Computed values

[ωB97X-D3(BJ)] exit-channel complex of the gas-phase WBr5 + SiH4 → W(SiH3)Br4 + HBr silylation, doublet state: separation of the hydrogen and bromine atoms between which the reaction forms a bond = 1.43 Å, Mayer bond order (MBO) of the H–Br bond created during the reaction = 0.93
[ωB97M-V/SMD//B3LYP-D4 with no outer waters] [As(C2H4NO2)(OH)5]⁻ dissolved in water, octahedral, singlet, ligand bound by 1 amine N; ligand, in any protonation state: glycinate: q_IAO(As) = 2.06 e, intrinsic atomic orbital charge on the glycinate ligand = -0.58 e, IAO charge per coordinated OH group (avg.) = -0.50 e, q_IAO(most positive H) = 0.401 e